{"compound": "TiTa5Al2C4", "space_group": "P-3m1", "system": "neutral missing aluminum atom, 48-atom supercell, elemental reference states", "method": "r²SCAN+SOC", "remark": "doubtful: it includes the strain energy of another functional's geometry", "E_form [eV]": 3.47}
{"compound": "Ga3AlN2P2", "space_group": "Amm2", "system": "substitutional lead on the aluminum site, site fraction 1/4", "method": "r2SCAN", "ΔE_sub [eV]": 3.50}
{"compound": "Ti2Ta2CoAl7", "space_group": "Imm2", "system": "neutral hydrogen interstitial defect, 24-atom supercell, elemental reference states", "method": "PBEsol", "E_form [eV]": -0.05}
{"compound": "Ga7AlTe4Se4", "space_group": "P3m1", "system": "substitutional lead on the gallium site (site 5 of 7), site fraction 1/21", "method": "r²SCAN+D3(BJ)", "remark": "doubtful", "total magnetization of the cell [Bohr magnetons]": 0.250, "largest local magnetic moment (spin contribution) [Bohr magnetons]": 0.041}
{"compound": "Ba2SrCl6", "space_group": "P-62m", "system": "substitutional sulfur on the chlorine site (12-fold site), site fraction 1/36", "method": "r²SCAN+D3(BJ)-ATM", "remark": "doubtful: it includes the strain energy of another functional's geometry", "ΔE_sub [eV]": 3.35}
{"compound": "Cu2Pt3Ag4", "space_group": "Imm2", "method": "MACE-MPA-0 (machine-learned potential)", "formation energy [eV per atom]": 0.02}
{"compound": "KReCl5F", "space_group": "I4mm", "method": "r2SCAN", "formation energy [eV per atom]": -1.34}
{"compound": "D019 TiCo3(10-10)", "system": "film thickness 8.7 Å", "method": "MEAM (force field)", "specific surface energy [J/m2]": 2.72}